crystal & system & method & remark & ¹⁷O quadrupole coupling constant (C_Q) [MHz] \\
\hline
reduced-density amorphous InGaZnO4 (ρ = 4.75 g cm⁻³) & O atom (bonded to 2 Ga; to 2 Ga and 1 Zn without the defect; 2.90 Å from the defect) at interstitial H (charge +1; as a hydroxyl; nearest metals Zn at 2.4 Å, Ga at 2.5 Å, Zn at 2.7 Å, Zn at 3.3 Å and Zn at 3.3 Å) & LAK on r2SCAN geometries & such values missed their lab check; a learned potential made the glass; includes a lasting rearrangement of the glass; the sign means little, as η is near 1 & 5.25 \\